compound & symmetry & functional & elastic Debye temperature [K] \\
\hline
D022 niobium trialuminide & I4/mmm & GGA-PBEsol & 643.0 \\